{"formula": "H2O on the (0001) face of α-quartz SiO2 with 9.7 F per nm²", "case": "coverage 0.70 per nm², intact", "xc": "RPBE-D3//r²SCAN+rVV10", "remark": "not checked against measurements", "energy of adsorption, negative when adsorption is favorable [eV]": -0.21}